| formula | system | method | remark | result |
|---|---|---|---|---|
| amorphous In-Ga-Zn-O (In:Ga:Zn = 2:1:1) | O atom (bonded to 3 In and 1 Zn at 1.97 to 2.27 Å), defect-free quenched configuration #5 | r²SCAN with semicore states | such values missed their lab check; a learned potential made the glass | quadrupole coupling C_Q of ¹⁷O -2.32 MHz |
| am-InGaZnO₄ | O atom (bonded to 1 In, 1 Ga and 1 Zn; 2.88 Å from the defect) at interstitial H (charge -1; as H on metal; nearest metals Ga at 1.6 Å, Zn at 1.8 Å, Ga at 2.9 Å, In at 3.0 Å and Ga at 3.2 Å) | HSE06 on r²SCAN geometries | such values missed their lab check; a learned potential made the glass; usually not the lowest form at this charge; the sign means little, as η is near 1 | quadrupole coupling C_Q of ¹⁷O -3.93 MHz |
| amorphous In-Ga-Zn-O (In:Ga:Zn = 1:4:1) | O atom (bonded to 3 Ga at 1.83 to 1.98 Å), defect-free quenched configuration #1 | HSE06 on r²SCAN geometries | such values missed their lab check; a learned potential made the glass | quadrupole coupling C_Q of ¹⁷O 5.08 MHz |
| amorphous In-Ga-Zn-O (In:Ga:Zn = 1:3:6) | O atom (bonded to 1 Ga and 2 Zn; 3.03 Å from the defect) at an O vacancy holding one H (charge -1; as H on metal; the missing O was bonded to 1 Ga and 3 Zn; nearest metals Zn at 1.4 Å, Zn at 1.4 Å, Zn at 1.6 Å, Zn at 3.4 Å and Zn at 3.4 Å) | r2SCAN meta-GGA | such values missed their lab check; a learned potential made the glass; metals trap two of the electrons, and in HSE06 such forms are almost never as stable as charge +1 | quadrupole coupling C_Q of ¹⁷O 5.33 MHz; field-gradient asymmetry η 0.26 |
| amorphous In-Ga-Zn-O (In:Ga:Zn = 3:1:2) | O atom (bonded to 3 In and 1 Zn; 2.76 Å from the defect) at interstitial H (charge -1; as H on metal; nearest metals In at 1.7 Å, Ga at 1.9 Å, Zn at 2.9 Å, Ga at 3.0 Å and Ga at 3.2 Å) | HSE06 on r²SCAN geometries | such values missed their lab check; a learned potential made the glass; usually not the lowest form at this charge | quadrupole coupling C_Q of ¹⁷O 4.27 MHz |
| amorphous In-Ga-Zn-O (In:Ga:Zn = 10:1:1) | O atom (bonded to 3 In and 1 Ga at 1.86 to 2.32 Å), defect-free quenched configuration #1 | LAK on r²SCAN geometries | such values missed their lab check; a learned potential made the glass | quadrupole coupling C_Q of ¹⁷O -2.42 MHz |
| amorphous In-Ga oxide (In:Ga = 3:1) | O atom (bonded to 3 In and 1 Ga; 3.35 Å from the defect) at an O vacancy holding one H (charge -1; as H on metal; the missing O was bonded to 2 In and 1 Ga; nearest metals In at 2.0 Å, In at 2.0 Å, In at 3.4 Å, In at 3.4 Å and In at 3.5 Å) | HSE06 on r²SCAN geometries | such values missed their lab check; a learned potential made the glass; metals trap two of the electrons, and in HSE06 such forms are almost never as stable as charge +1 | quadrupole coupling C_Q of ¹⁷O 1.93 MHz |
| a-InZnO (In:Zn = 1:3) | O atom (bonded to 1 In and 3 Zn; 3.17 Å from the defect) at interstitial H (charge -1; as a hydroxyl; nearest metals In at 2.3 Å, Zn at 2.4 Å, Zn at 2.6 Å, In at 2.7 Å and Zn at 2.7 Å) | r2SCAN meta-GGA | such values missed their lab check; a learned potential made the glass; it may ionize in a larger cell; metals trap two of the electrons, and in HSE06 such forms are almost never as stable as charge +1 | quadrupole coupling C_Q of ¹⁷O 1.49 MHz; field-gradient asymmetry η 0.56 |